Calculated properties

Within r2SCAN+rVV10, CsSi3As3 (Pmn21) is found to have a K_0 of 29 GPa. BeGaAlO4 (Pnma) was studied in DFT-r2SCAN, where its K_0 equals 228 GPa. Within DFT-r2SCAN, Cu3NiPd2O6 (No. 53) is found to have a K_0 of 179 GPa. Within r2SCAN+rVV10, CsRu(CN)3 (I-43m) is found to have a K_0 of 86 GPa. Ti2Ta6O11 (No. 164) was studied in r2SCAN+U, where its K_0 equals 208 GPa. Ba3Bi4O12 (No. 204) was studied in DFT-PBEsol, where its K_0 equals 116 GPa. SrAuSb (No. 194) was studied in DFT-r2SCAN, where its K_0 equals 54 GPa. Within DFT-r2SCAN, Bi2Se2S (No. 164) is found to have a K_0 of 23 GPa. KCd2AlTe4 (No. 31) was studied in DFT-r2SCAN, where its K_0 equals 28 GPa. TiVB4 (No. 191) was studied in DFT-r2SCAN, where its K_0 equals 277 GPa. Th6IrS4 (No. 63) was studied in DFT-r2SCAN, where its K_0 equals 103 GPa. post-perovskite CaPtO3 was studied in DFT-r2SCAN, where its K_0 equals 170 GPa.